{"compound": "needle-like strontium hafnium selenide (010)", "method": "r²SCAN+rVV10", "γ_surf [J/m²]": 0.73}
{"compound": "rhombohedral Hf2Ta5W6", "space_group": "R-3m, rhombohedral", "method": "DFT (r2SCAN)", "atomic volume [A^3/atom]": 18.1}
{"compound": "rhombohedral CrIn3Mg2S8", "space_group": "R-3m, rhombohedral", "method": "DFT (r2SCAN)", "crystallographic density Dx [g/cm³]": 3.86, "formation energy with respect to competing phases [meV atom⁻¹]": 18, "E_coh per atom [eV/atom]": 3.77}
{"compound": "trigonal CK3NaO3SSe", "space_group": "P3m1, trigonal", "method": "hybrid DFT (HSE06)", "computed minimum direct energy gap [eV]": 2.83, "computed fundamental gap including spin–orbit effects [eV]": 2.75}
{"compound": "triclinic BaBiSi", "space_group": "P1, triclinic", "method": "DFT (r2SCAN)", "atomic volume [A^3/atom]": 36.5}
{"compound": "tetragonal Ge3In5", "space_group": "P-4m2, tetragonal", "method": "DFT (r2SCAN)", "crystallographic density Dx [g/cm³]": 6.51, "E_coh per atom [eV/atom]": 2.93, "DOS at EF [per eV per atom]": 0.32}
{"compound": "monoclinic Bi2IrO7", "space_group": "Pc, monoclinic", "method": "r²SCAN+rVV10", "magnetic moment [Bohr magnetons per atom]": 0.00}
{"compound": "monoclinic tellurium disulfide", "space_group": "C2, monoclinic", "method": "r²SCAN+rVV10", "crystallographic density Dx [g/cm³]": 3.94, "formation energy with respect to competing phases [meV atom⁻¹]": 52, "E_coh per atom [eV/atom]": 2.83}
{"compound": "monoclinic Fe6GaIn7O21", "space_group": "Pm, monoclinic", "method": "r²SCAN+U", "formation energy [eV/atom]": -1.84}
{"compound": "cubic Co16HfMn7Si8", "space_group": "Fm-3m, cubic", "method": "DFT (r2SCAN)", "modulus of rigidity [GPa]": 122, "elastic modulus [GPa]": 311}
{"compound": "ZnAu3GaSe4", "space_group": "Cm", "method": "r²SCAN+rVV10", "atomic volume [A^3/atom]": 22.6}
{"compound": "monoclinic Hf3Te", "space_group": "C2/m, monoclinic", "method": "DFT (r2SCAN)", "remark": "the magnetic order is undecided", "magnetic moment [Bohr magnetons per atom]": 0.10}
{"compound": "tetragonal HgLi2S2", "space_group": "P-4m2, tetragonal", "method": "HSEsol", "magnetic moment [Bohr magnetons per atom]": 0.00}
{"compound": "Al2HfN3", "space_group": "P42/mmc", "method": "DFT (r2SCAN)", "crystallographic density Dx [g/cm³]": 6.36, "formation energy with respect to competing phases [meV atom⁻¹]": 276, "E_coh per atom [eV/atom]": 6.10, "DOS at EF [per eV per atom]": 0.06}
{"compound": "monoclinic N4Y5", "space_group": "C2/m, monoclinic", "method": "DFT (r2SCAN)", "formation energy [eV/atom]": -1.72}
{"compound": "triclinic Cu3O4Zn", "space_group": "P-1, triclinic", "method": "DFT (r2SCAN)", "crystallographic density Dx [g/cm³]": 6.57, "formation energy with respect to competing phases [meV atom⁻¹]": 75, "E_coh per atom [eV/atom]": 3.98}
{"compound": "TiGe2N4", "space_group": "R-3", "method": "DFT (r2SCAN)", "computed band gap [eV]": 2.34}
{"compound": "orthorhombic AsGaRh2", "space_group": "Pmn2_1, orthorhombic", "method": "DFT (r2SCAN)", "compression modulus [GPa]": 167}
{"compound": "rhombohedral BeCd6CoCr16S32", "space_group": "R3m, rhombohedral", "method": "hybrid DFT (HSE06)", "computed band gap [eV]": 2.05}
{"compound": "tetragonal Ag2Se2Sr (100)", "space_group": "I4_1/amd, tetragonal", "method": "DFT (r2SCAN)", "remark": "may be polar", "γ_surf [J/m²]": 0.48}
{"compound": "monoclinic CuSi2W", "space_group": "C2/m, monoclinic", "method": "DFT (r2SCAN)", "atomic volume [A^3/atom]": 13.0}
{"compound": "Co6BeSi12", "space_group": "Cm", "method": "DFT (r2SCAN)", "formation energy [eV/atom]": -0.28}
{"compound": "orthorhombic Ga2Mo3N6", "space_group": "Cmcm, orthorhombic", "method": "DFT (r2SCAN)", "atomic volume [A^3/atom]": 10.8}
{"compound": "Fe2NiPdAl4", "space_group": "R-3m", "system": "double counting: fixed, bands: pbesol, kelvin: 600", "method": "PBEsol+DMFT at 600 K with a fixed double counting", "magnetic-ion contribution to the states at the poorer edge of the DMFT gap (0 if there is no gap or a wide band sets it) [%]": 0.00}
{"compound": "orthorhombic GeMn2Sr", "space_group": "Cmcm, orthorhombic", "method": "DFT (r2SCAN)", "max. atomic moment [μB]": 3.91, "spontaneous magnetization [T]": 0.00, "absolute spin polarisation at the Fermi level [%]": 0.00}
{"compound": "LaCo2As3", "space_group": "I4/mmm", "method": "r²SCAN+rVV10", "remark": "the magnetic order is undecided", "max. atomic moment [μB]": 0.94, "spontaneous magnetization [T]": 0.00, "absolute spin polarisation at the Fermi level [%]": 0.00, "energy of the lowest non-ferromagnetic order relative to the ferromagnetic state [meV per magnetic atom]": -3}
{"compound": "tetragonal CrHf2N2", "space_group": "I4/mmm, tetragonal", "method": "DFT (r2SCAN)", "max. atomic moment [μB]": 1.94, "spontaneous magnetization [T]": 0.44, "absolute spin polarisation at the Fermi level [%]": 74, "energy of the lowest non-ferromagnetic order relative to the ferromagnetic state [meV per magnetic atom]": 33.8}
{"compound": "3C-silicon carbide", "method": "derived from r²SCAN and from AFQMC on cohesion (with the RPA's size correction)", "E_coh/V (AFQMC) [eV/Å³]": 0.626}
{"compound": "trigonal CCr2Mg", "space_group": "P-3m1, trigonal", "method": "DFT (r2SCAN)", "formation energy [eV/atom]": 0.08}
{"compound": "monoclinic Ag2In2STe3", "space_group": "C2, monoclinic", "method": "r²SCAN+rVV10", "crystallographic density Dx [g/cm³]": 5.79, "formation energy with respect to competing phases [meV atom⁻¹]": 22, "E_coh per atom [eV/atom]": 3.15}
{"compound": "tetragonal AlMgNO", "space_group": "P4/mmm, tetragonal", "method": "DFT (r2SCAN)", "magnetic moment [Bohr magnetons per atom]": 0.00}
{"compound": "tetragonal Pd8Te", "space_group": "I4/mmm, tetragonal", "method": "DFT (r2SCAN)", "compression modulus [GPa]": 170}